Crystal, Space group, Case, Method, Remark, Enthalpy of formation [eV atom⁻¹]
TiCoNi2Ge2, P4mm, -, r2SCAN meta-GGA, -, -0.29
Tl4CdHgSe4, P2/m, -, DFT-LDA, doubtful: it includes the strain energy of another functional's geometry, -0.21
SrAg2SnSe4, I-42m, -, DFT-LDA, -, -0.64
Ni2CoSn, F-43m, -, PET-OMat-S (machine-learned potential), -, -0.02
Sr2CdSeO6, Fm-3m, -, SCAN, -, -1.97
NaLaTa2O6, Fm-3m, -, AM05, doubtful: it includes the strain energy of another functional's geometry, -2.72
Ta2NbMo3, R-3m, -, PET-MAD-S 1.6 (machine-learned potential), -, -0.01
Mg4CuS5, Immm, -, DFT (PBEsol), -, -1.16
Hf5WZn2, I4/mmm, -, DFT-LDA, doubtful: it relaxed to a cell whose proportions differ from the given one's by over 8%, -0.06
Ag2ZnGeSe4, I-42m, -, DFT-LDA, doubtful: it includes the strain energy of another functional's geometry, -0.22
Sn2SSe3, C2/m, "39% unlike-species pairs, C2/m ordering", rVV10, -, -0.24
Bi2FeAlO6, P4/mmm, -, MS0, doubtful, -1.65
Be2Hg3S4Se, Imm2, -, MACE-MPA-0 (machine-learned potential), -, -0.40
Cu5GaAl4, P4/mmm, -, LAK, doubtful: it includes the strain energy of another functional's geometry, -0.10
Hf3TiS8, R-3m, -, HSE06+D3(BJ), doubtful: it includes the strain energy of another functional's geometry, -1.76
Sn2SBr2, R-3m, -, RPA@r²SCAN, -, -0.70